First-principles data

DFT (PBE) predicts that monoclinic CdSnO3 (cadmium metastannate) in C2/m ((010) biaxial strain, ε = -1%) has a cell parameter a of 13.83 Å, a unit-cell parameter b of 3.358 Å, a c-axis lattice parameter of 6.433 Å, a mass density of 6.437 g/cm^3, a nearest-neighbor distance averaged over all atoms of 2.063 Å and a minimum distance from Cd to its nearest neighbors of 2.151 Å. In experiments on unstrained CdSnO3 (perovskite type, Pnma), the density is 7.615 g/cm³ (X-ray cell volume). DFT (PBE) gives Mo2Fe in Fmmm (+3% uniaxial strain along [001]) a cell parameter a of 3.118 Å, a unit-cell parameter b of 4.247 Å, a c-axis lattice parameter of 13.25 Å, a mass density of 9.378 g/cm^3, a nearest-neighbor distance averaged over all atoms of 2.634 Å and a minimum distance from Fe to its nearest neighbors of 2.634 Å. DFT (PBE) gives orthorhombic Mn3Co3Sn2 in Amm2 ((001) biaxial strain, ε = -3%) a cell parameter a of 4.195 Å, a unit-cell parameter b of 5.369 Å, a c-axis lattice parameter of 9.511 Å, a mass density of 8.977 g/cm^3, a nearest-neighbor distance averaged over all atoms of 2.515 Å and a minimum distance from Co to its nearest neighbors of 2.462 Å. DFT (PBE) predicts that CoNiGeSi in P21 (+2.4% uniaxial strain along [010]) has a cell parameter a of 4.532 Å, a unit-cell parameter b of 4.695 Å, a c-axis lattice parameter of 4.542 Å, a mass density of 7.505 g/cm^3, a nearest-neighbor distance averaged over all atoms of 2.353 Å and a minimum distance from Co to its nearest neighbors of 2.317 Å. DFT (PBE) predicts that CoPd in C2/m (-1% biaxial strain in the (100) plane) has a cell parameter a of 9.021 Å, a unit-cell parameter b of 2.655 Å, a c-axis lattice parameter of 4.526 Å, a mass density of 10.42 g/cm^3, a nearest-neighbor distance averaged over all atoms of 2.526 Å and a minimum distance from Co to its nearest neighbors of 2.454 Å. DFT (r2SCAN) gives BaAl2HfO6 in P4/mmm a cell parameter a of 3.735 Å, a c-axis lattice parameter of 7.439 Å, a mass density of 7.454 g/cm^3 and a nearest-neighbor distance averaged over all atoms of 1.990 Å. PBE+D3(BJ) gives Mo3SnS4Se4 in Pmm2 a cell parameter a of 3.244 Å, a unit-cell parameter b of 12.35 Å, a c-axis lattice parameter of 5.955 Å, a mass density of 5.919 g/cm^3 and a nearest-neighbor distance averaged over all atoms of 2.470 Å. DFT (r2SCAN) predicts that cubic C (carbon) in Fd-3m has a cell parameter a of 3.563 Å, a mass density of 3.527 g/cm^3, a nearest-neighbor distance averaged over all atoms of 1.543 Å, a minimum distance from C to its nearest neighbors of 1.543 Å and a maximum distance from C to its first-shell neighbors of 1.543 Å. Measurements on it find a = 3.57 Å (diamond, natural diamond) and a density of 3.51 g/cm³ (diamond, type IIa). DFT (PBE) predicts that hexagonal CaNi9Ag2 in P6_3/mmc has a cell parameter a of 4.857 Å and a c-axis lattice parameter of 15.63 Å. DFT (PBE) predicts that Ni (nickel) has a cell parameter a of 3.517 Å, a mass density of 8.960 g/cm^3, a nearest-neighbor distance averaged over all atoms of 2.487 Å and a shortest Ni–X distance (X any atom) of 2.487 Å. Measurements on it find a = 3.52 Å and a density of 8.9 g/cm³ (cubic, 293 K). DFT (PBEsol) gives monoclinic ScInAl2N4 in P2/m a cell parameter a of 5.247 Å, a unit-cell parameter b of 3.058 Å, a c-axis lattice parameter of 5.324 Å, a mass density of 5.553 g/cm^3 and a nearest-neighbor distance averaged over all atoms of 2.108 Å. DFT (PBE) gives tetragonal SnGeC14 in P-4m2 (under 8 GPa) a cell parameter a of 5.528 Å, a c-axis lattice parameter of 3.914 Å, a mass density of 4.991 g/cm^3, a nearest-neighbor distance averaged over all atoms of 1.659 Å, a minimum distance from Sn to its nearest neighbors of 1.934 Å and a maximum distance from Sn to its first-shell neighbors of 1.934 Å. DFT (PBEsol) gives hexagonal Ba5Bi3 in P6_3/mcm a cell parameter a of 10.18 Å, a c-axis lattice parameter of 7.760 Å, a mass density of 6.260 g/cm^3 and a nearest-neighbor distance averaged over all atoms of 3.544 Å. In the lab, it shows a = 10.13, c = 7.79 Å (Mn5Si3 type, X-ray diffraction) and a density of 6.31 g/cm³ (Mn5Si3 type, X-ray diffraction). DFT (PBEsol) predicts that tetragonal BaPtSi3 in I4mm (under uniaxial strain of -1% in the [001] direction) has a cell parameter a of 4.396 Å, a c-axis lattice parameter of 9.877 Å, a mass density of 7.248 g/cm^3, a nearest-neighbor distance averaged over all atoms of 2.618 Å, a minimum distance from Si to its nearest neighbors of 2.445 Å and a maximum distance from Si to its first-shell neighbors of 2.592 Å. As measured, unstrained BaPtSi3 (BaNiSn3 type, I4mm) has a = 4.401, c = 10.013 Å. DFT (LDA) gives tetragonal pentatantalum trisilicide ((001) biaxial strain, ε = -1%) a cell parameter a of 6.413 Å, a c-axis lattice parameter of 11.85 Å, a mass density of 13.48 g/cm^3, a nearest-neighbor distance averaged over all atoms of 2.528 Å, a minimum distance from Si to its nearest neighbors of 2.363 Å and a maximum distance from Si to its first-shell neighbors of 2.963 Å. In experiments on unstrained Ta5Si3 (I4/mcm), the density is 13.06 g/cm³ (X-ray). In experiments on unstrained Ta5Si3 (α, Cr5B3 type, I4/mcm), a = 6.516, c = 11.873 Å. DFT (PBEsol) gives monoclinic Ta3VO10 in Pm ((100) biaxial strain, ε = +0.75%) a cell parameter a of 3.867 Å, a unit-cell parameter b of 3.812 Å, a c-axis lattice parameter of 12.79 Å, a mass density of 6.642 g/cm^3, a nearest-neighbor distance averaged over all atoms of 1.859 Å and a maximum distance from Ta to its first-shell neighbors of 2.262 Å.